Calculated properties

| Compound | Symmetry | Case | Functional | Remark | Formation energy [eV] | observed |
|---|---|---|---|---|---|---|
| tantalum vanadium carbide TaVC | P3m1 | neutral antisite vanadium on the tantalum sublattice, 27-atom simulation cell, with respect to the elemental phases | DFT-LDA | doubtful: it includes the strain energy of another functional's geometry | 0.45 | - |
| ordered In0.2Ga0.6Al0.2Sb | Cm | V_{Sb}[0] center (next to 4 Ga), 30-atom simulation cell, with respect to the elemental phases | r²SCAN | doubtful: it includes the strain energy of another functional's geometry | 3.17 | - |
| lead tin sulfide PbSnS2 | Amm2 | Sn_{S}[0] center (5-fold site), 24-atom simulation cell, with respect to the elemental phases | DFT-LDA | - | 2.53 | - |
| magnesium zinc telluride MgZn2Te3 | Pmm2 | V_{Mg}[0] center, 24-atom simulation cell, with respect to the elemental phases | r2SCAN+D3(BJ)-ATM | doubtful: it includes the strain energy of another functional's geometry | 4.10 | - |
| In2GaSbAs2 | P3m1 | neutral Ga-on-Sb antisite (next to 3 Ga and 1 In), 36-atom cell, from the pure elements | r2SCAN+rVV10 | doubtful: it includes the strain energy of another functional's geometry | 1.37 | - |
| sodium copper oxide NaCuO2 | Cmcm | V_{O}[0] center, 32-atom simulation cell, with respect to the elemental phases | GGA-PBEsol | - | 1.96 | - |
| GeSi2O6 | C2 | V_{Si}[0] center, 36-atom simulation cell, with respect to the elemental phases | DFT-LDA | doubtful: it includes the strain energy of another functional's geometry | 16.07 | - |
| Ni2SbPS6 | P31m | Sb_{Ni}[0] center, 30-atom simulation cell, with respect to the elemental phases | rev-vdW-DF2 | - | 0.92 | - |
| ordered LiCl0.75Br0.25 | R-3m | V_{Li}[0] center (next to 6 Cl), 32-atom simulation cell, with respect to the elemental phases | GGA-PBE | - | 4.03 | - |
| Ge2BiSbTe5 | Cm | V_{Te}[0] center (site 2 of 5), 36-atom simulation cell, with respect to the elemental phases | r²SCAN | doubtful: it includes the strain energy of another functional's geometry | 1.02 | - |
| barium strontium silicide Ba2SrSi6 | P-1 | Sr_{i}[0] center, 36-atom simulation cell, with respect to the elemental phases | MACE-MPA-0 (machine-learned potential) | - | 2.95 | - |
| ordered Ga1.5Al0.5AsBi | P3m1 | V_{Ga}[0] center (site 2 of 3), 32-atom simulation cell, with respect to the elemental phases | PET-MAD-S 1.6 (machine-learned potential) | - | 1.98 | - |
| Si2CGe | R3m | Si_{C}[0] center (next to 3 Ge and 1 Si), 32-atom simulation cell, with respect to the elemental phases | PBE+D3 | doubtful: it includes the strain energy of another functional's geometry | -0.16 | - |
| Ge2Si7C3 | Cm | V_{C}[0] center (site 2 of 3), 36-atom simulation cell, with respect to the elemental phases | MACE-MPA-0 (machine-learned potential) | - | 0.39 | - |
| zirconium tantalum carbide Zr2TaC3 | P-3m1 | V_{C}[0] center (next to 3 Ta and 3 Zr), 24-atom simulation cell, with respect to the elemental phases | r²SCAN | - | 1.43 | - |
| ordered GeS0.5Se0.5 | Pmn2_1 | Se_{S}[0] center, biaxial ε∥ = +2.4%, (010) plane in the ordered lattice's basis, cell size 32 atoms, μi at pure-element values | DFT-LDA | doubtful: it includes the strain energy of another functional's geometry | 0.17 | - |
| InGa3P4 | R3m | neutral Ga vacancy (site 3 of 3), 32-atom cell, from the pure elements | revPBE+D3(BJ) | doubtful: it includes the strain energy of another functional's geometry | 4.33 | - |
| ordered W0.5Mo0.5Se0.5Te1.5 | P3m1 | V_{Te}[0] center (site 1 of 3), 24-atom simulation cell, with respect to the elemental phases | GGA-PBE | doubtful: it includes the strain energy of another functional's geometry | 2.08 | - |
| HfSi3O8 | C2/m | neutral O vacancy (site 3 of 3), 24-atom cell, from the pure elements | GGA-PBEsol | doubtful | 6.13 | - |
| BN | P-6m2 | V_{N}[0] center (site 1 of 2), 36-atom host supercell, B-rich regime | DFT-LDA | doubtful: it includes the strain energy of another functional's geometry | 5.33 | - |
| Ga5N2As3 | Cm | V_{As}[0] center (site 1 of 2), 30-atom simulation cell, with respect to the elemental phases | PBEsol+D3(BJ) | doubtful: it includes the strain energy of another functional's geometry | 1.91 | - |
| ordered HfSe0.75Te1.25 | P3m1 | Te_{Se}[0] center (site 3 of 3), 36-atom simulation cell, with respect to the elemental phases | PBE+D3(BJ) | - | 0.81 | - |
| half-Heusler CoTiAs | - | V_{As}[0] center, 24-atom simulation cell, with respect to the elemental phases | PET-OMat-S (machine-learned potential) | - | 5.19 | - |
| hexagonal diamond Si | P63/mmc | neutral Si vacancy, 36-atom cell, from the pure elements | MACE-MPA-0 (machine-learned potential) | - | 2.74 | Si (Fd-3m): vacancy formation energy = 3.6 eV (error 0.2 eV) |
| barium copper scandium oxide Ba2CuScO4 | P4/mmm | V_{Cu}[0] center, 32-atom simulation cell, with respect to the elemental phases | GGA-PBEsol | - | 2.02 | - |
| ordered In0.5Al0.5P0.5As0.5 | Cc | Al_{As}[0] center, 32-atom simulation cell, with respect to the elemental phases | AM05 | doubtful: it includes the strain energy of another functional's geometry | 3.26 | - |
| TiSn2S3Se3 | P3m1 | neutral Se vacancy (site 1 of 3), 36-atom cell, from the pure elements | r2SCAN+rVV10 | doubtful: it includes the strain energy of another functional's geometry | 1.56 | - |
| gallium aluminum nitride GaAl2N3 | P3m1 | Li_{i}[0] center, 24-atom simulation cell, with respect to the elemental phases | r²SCAN | doubtful: it includes the strain energy of another functional's geometry | 2.81 | - |
| B2 AlPd | - | V_{Pd}[0] center, 32-atom host supercell, Al-rich regime | GGA-PBE | doubtful | 0.00 | - |
| VMoSeTe3 | P3m1 | Vac_{V}[0] center, 24-atom simulation cell, with respect to the elemental phases | PET-OMat-S (machine-learned potential) | doubtful: it includes the strain energy of another functional's geometry | 1.92 | - |
| hafnium zirconium niobium nitride HfZr3NbN5 | Cm | V_{N}[0] center (next to 1 Hf and 5 Zr), 30-atom simulation cell, with respect to the elemental phases | SevenNet-0 (machine-learned potential) | - | 3.10 | - |
| tantalum molybdenum chromium nitride TaMo2CrN4 | P3m1 | V_{Cr}[0] center, 32-atom simulation cell, with respect to the elemental phases | PET-OMat-S (machine-learned potential) | - | 0.35 | - |